| Formula | Symmetry | Case | Functional | Remark | Result |
|---|---|---|---|---|---|
| WB₄ | P6₃/mmc | - | DFT (PBEsol) | - | volume 8.2 Å³ per atom |
| Sc₄In₄Te₃Se₅ | Cm | - | MACE-MPA-0 (machine-learned potential) | - | shear modulus (Hill average) 16.30 GPa; Young's modulus (Hill average) 41.16 GPa; highest zone-centre vibration of the computed cell 237.6 cm⁻¹; Poisson's ratio (Hill average) 0.263; longitudinal speed of sound in a polycrystal 3.104 km/s; transverse speed of sound in a polycrystal 1.761 km/s |
| ordered Mg₀.₅Zn₀.₅O | P4̄m2 | neutral point defect V_Mg, 32-atom simulation cell | r2SCAN+rVV10 | - | net spin moment of the cell 0.000 μB; largest spin moment on one atom 0.457 μB |
| LuPdSn | P31m | neutral Pd vacancy (next to 3 Lu and 6 Sn), 27-atom cell, from the pure elements | DFT (r2SCAN) | - | defect formation energy 1.96 eV |
| SrAu₃Sn₃ | Pmmn | (010) facet, 11.2 Å thick layer | HSEsol | - | work function 4.04 eV |
| Ag₂In₂SSe₃ | C2 | - | optPBE-vdW | - | calculated gap between filled and empty levels 0.098 eV |
| NaSrAs | F4̄3m | - | SOGGA | without LO-TO splitting | top optical phonon 162 cm⁻¹ |
| SrPtH4 | Immm | (001) surface, 14.0 Å film | DFT (r2SCAN) | - | electron affinity 3.99 eV |
| LaY₃Lu₄O₁₂ | Pm | - | hybrid DFT (HSE06) | - | onset of strong absorption (10 per μm) 6.677 eV; reflectance at 589 nm 11.82 %; refractive index at 589 nm 2.048; extinction coefficient at 589 nm 0.000; refractive index at 193 nm 2.660; extinction coefficient at 193 nm 0.002 |
| Sc2Fe3Si | P63/mmc | (10-10) surface, 4.2 Å film | DFT (PBEsol) | - | calculated band gap 0.00 eV |
| CaCo₂Sn₂ | I4/mmm | (100) facet, 8.3 Å thick layer | DFT (r2SCAN) | - | work function 4.05 eV |
| Y₃PdZn₂ | P4/mmm | (110) facet, 9.9 Å thick layer | SG4 | - | work function 3.24 eV |